First-principles data

According to r²SCAN+U, with HSE06's ε∞, double perovskite Gd2ZnTiO6 has a static k value of 30.0.
According to r2SCAN, LiMn2Ni9(112) in P4/mmm has an E_surf of 2.14 J/m2.
According to r²SCAN+rVV10, ordered CuIn0.5Al0.5Se2 in I-4 (temperature: 300, grain: 20) has a κL along c at 300 K (r2SCAN-BTE) of 5.44 W m-1 K-1.
At the HSE06 level, YTa3O9 in P21/m shows a computed minimum direct band gap of 5.11 eV and a computed electronic band gap Eg with SOC included of 4.93 eV.
At the r²SCAN+rVV10 level, TaTeS in P21/m shows an E_f of -0.79 eV per atom.
According to r2SCAN, Ca2Rh3Sb in R-3m has a B0 of 118 GPa.
According to Ziman's formula (on r²SCAN's electron-phonon coupling, with PBEsol's spin-orbit correction), TaPt in P4/mmm has a temperature coefficient of the phonon-limited resistivity at 300 K (r2SCAN, with any spin-orbit correction) of 0.356 % per K.
At the r2SCAN level, CuCr2S4 (copper thiochromite) in Fd-3m shows a ρ_calc of 4.13 g/cm3, a ΔE vs. competing phases of -61 meV per atom, an E_coh of 4.13 eV per atom and a Fermi-level density of states of 0.28 per eV per atom.
At the r²SCAN+rVV10 level, KNbSe3 in P21/c shows a total magnetic moment per atom of 0.00 μ_B/atom.
According to r²SCAN+rVV10, BaZnBiAs in I4/mmm has a mean atomic volume of 28.1 Å3/atom.
At the r²SCANh level, Ti3Sn7O20 in Cmmm shows an optical dielectric constant of 4.48, a min. optical phonon freq. (Γ point) of 78 1/cm and a highest Γ-point phonon frequency including LO–TO splitting of 792 1/cm.
According to r2SCAN, Zr8C4O3 in R-3m has a ρ_calc of 6.78 g/cm3, a ΔE vs. competing phases of 15 meV per atom, an E_coh of 7.39 eV per atom and a Fermi-level density of states of 0.31 per eV per atom.